Simulation summary

| Crystal | System | Functional | Remark | IR intensity per cell from the dynamic dipole normal to the surface [km/mol] |
|---|---|---|---|---|
| OH-terminated α-cristobalite SiO2(101) with 4.9 single Si-OH groups per nm² | band of the rock of CH3 bonded to Si (the 2nd highest in wavenumber of 4 such; one mode per cell) at the reacting site after the step O-H* + SiMe3Cl → O-SiMe2Cl* + CH4, cell covering 1.6 square nanometres | r2SCAN+rVV10 | not checked against measurements; the product may have lower forms | 1.5 |